Simulation summary

With r2SCAN ΔSCF on r2SCAN+rVV10 geometries, we obtain for a Cl atom (bonded to Ta, and to Hf of the surface; Cl-Ta 2.48 Å, Cl-surface Hf 2.62 Å) of intact adsorbed TaCl5 on hydroxylated (-111) face of monoclinic-phase HfO2 bearing 2.3 terminal and 2.3 bridging OH groups per square nanometer (coverage 0.76 per nm²) (remark: its lab check passed, but had no case like this; a bond of the surface opens) a Cl 2p3/2 binding energy (referenced to the vacuum level of the adsorbate-free surface, calibrated to one measured line) of 204.23 eV.

Calculations on a Cl atom (in CH3Cl2HfO; bonded to Hf; Cl-Hf 2.39 Å) of the adsorbed product of the step O-HfCl3* + MeOH → O-HfCl2(OMe)* + HCl (earlier: HfCl4 binds at O-H and loses Cl as HCl) on (101) surface of α-cristobalite SiO2 with a single-silanol density of 4.9 nm⁻² (coverage 0.61 per nm²) with HSE06 ΔSCF on r2SCAN+rVV10 geometries (remark: its lab check passed, but had no case like this; the product may have lower forms) yield a Cl 2p3/2 binding energy (referenced to the vacuum level of the adsorbate-free surface, calibrated to one measured line) of 204.83 eV.

With RPBE ΔSCF on r2SCAN+rVV10 geometries, we obtain for a Cl atom (bonded to 3 Ru of the surface) of reacted ClF3 (split into Cl (on Ru) and 3 × F (on Ru)) on (2×2)-O_hcp/Ru(0001) at θ_O = 0.25 (coverage 0.99 per nm²) (remark: its lab check passed, but had no case like this; other products may be lower) a Cl 2p3/2 core-level binding energy relative to E_F (calibrated against one experimental peak) of 198.61 eV.

Calculations on a Cl atom (bonded to Ta) of intact adsorbed TaCl5 on amorphous Al2O3 with 7.2 OH per nm² (coverage 0.90 per nm²) with HSE06 ΔSCF on r2SCAN+rVV10 geometries (remark: its lab check passed, but had no case like this; one small patch, and a learned potential made the glass; the surface is metastable, as it has a lower form; a bond of the surface opens) yield a Cl 2p3/2 binding energy (referenced to the vacuum level of the adsorbate-free surface, calibrated to one measured line) of 202.75 eV.

With r2SCAN ΔSCF on r2SCAN+rVV10 geometries, we obtain for a Cl atom (bonded to 3 Mo of the surface) of the adsorbed product of the step WCl5 → WCl4* + Cl* on adsorbate-free Mo (110) facet (coverage 0.89 per nm²) (remark: its lab check passed, but had no case like this; the product may have lower forms) a Cl 2p3/2 core-level binding energy relative to E_F (calibrated against one experimental peak) of 199.30 eV.

Calculations on a Cl atom (in Cl2Mo; bonded to Mo, and to W of the surface; one of 2 alike) of reacted MoOCl4 (split into Cl2Mo (on W), O (on W) and 2 × Cl (on W)) on adsorbate-free W (110) facet (coverage 0.88 per nm²) with PBEsol ΔSCF on r2SCAN+rVV10 geometries (remark: its lab check passed, but had no case like this; other products may be lower) yield a Cl 2p3/2 core-level binding energy relative to E_F (calibrated against one experimental peak) of 199.03 eV.

Calculations on a Cl atom (in Cl4Mo; bonded to Mo, and to Si of the surface; one of 2 alike) of reacted MoCl5 (split into Cl4Mo (on Ni and Si) and Cl (on Si)) on clean NiSi(010) slab (Miller indices referred to the Pnma cell with b shortest) (coverage 0.89 per nm²) with PBEsol ΔSCF on r2SCAN+rVV10 geometries (remark: its lab check passed, but had no case like this; the thin slab distorts; the surface is metastable, as it has a lower form; other products may be lower) yield a Cl 2p3/2 core-level binding energy relative to E_F (calibrated against one experimental peak) of 199.03 eV.

With PBEsol ΔSCF on r2SCAN+rVV10 geometries, we obtain for a Cl atom (bonded to Si; accepting 2 H bonds from O) of intact adsorbed SiH2Cl2 on amorphous InGaZnO4 with 6.9 OH groups/nm² (coverage 0.86 per nm²) (remark: its lab check passed, but had no case like this; one small patch, and a learned potential made the glass; the surface is metastable, as it has a lower form; at best metastable, as a reacted form is lower) a Cl 2p3/2 binding energy (referenced to the vacuum level of the adsorbate-free surface, calibrated to one measured line) of 203.48 eV.

With PBEsol ΔSCF on r2SCAN+rVV10 geometries, we obtain for a Cl atom (in Cl4Ta; bonded to Ta; one of 3 alike) of reacted TaCl5 (split into Cl4Ta (on Si) and Cl (on Si)) on bare Si(100), with buckled dimers (p(2×2)) (coverage 0.85 per nm²) (remark: its lab check passed, but had no case like this; other products may be lower; less sure, as electrons probably drifted into a level that the hole pulls down) a Cl 2p3/2 binding energy (referenced to the vacuum level of the adsorbate-free surface, calibrated to one measured line) of 204.04 eV.

With RPBE ΔSCF on r2SCAN+rVV10 geometries, we obtain for a Cl atom (bonded to Ti, and to Ru of the surface; one of 4 alike) of intact adsorbed TiCl4 on clean RuAl(110) slab (coverage 1.00 per nm²) (remark: its lab check passed, but had no case like this; partly dissociated, with a bond stretched by over 18%; at best metastable, as a reacted form is lower) a Cl 2p3/2 core-level binding energy relative to E_F (calibrated against one experimental peak) of 198.53 eV.

Calculations on a Cl atom (bonded to Si and Co of the surface) of reacted InCl3 (split into Cl2In (on Co and Si) and Cl (on Co and Si)) on uncovered (111) face of CoSi2 with a terminal silicon–cobalt–silicon trilayer (coverage 0.91 per nm²) with RPBE ΔSCF on r2SCAN+rVV10 geometries (remark: its lab check passed, but had no case like this; other products may be lower) yield a Cl 2p3/2 core-level binding energy relative to E_F (calibrated against one experimental peak) of 198.81 eV.

Calculations on a Cl atom (in ClHSi; bonded to Si, and to Ir of the surface) of reacted SiH2Cl2 (split into ClHSi (on Ir and O), OH (with O from the slab, with no bond to the surface) and Cl (on Ir)) on Ir(111), with a quarter layer of O in fcc hollows (2×2) (coverage 0.98 per nm²) with PBEsol ΔSCF on r2SCAN+rVV10 geometries (remark: its lab check passed, but had no case like this; other products may be lower) yield a Cl 2p3/2 core-level binding energy relative to E_F (calibrated against one experimental peak) of 198.75 eV.

With PBEsol ΔSCF on r2SCAN+rVV10 geometries, we obtain for a Cl atom (in Cl3Hf; bonded to Hf) of the adsorbed product of the step O-H* + HfCl4 → O-HfCl3* + HCl on hydroxylated monoclinic ZrO2(-111), with 4.5 bridging OH per nm² (coverage 0.75 per nm²) (remark: its lab check passed, but had no case like this; the product may have lower forms) a Cl 2p3/2 binding energy (referenced to the vacuum level of the adsorbate-free surface, calibrated to one measured line) of 203.22 eV.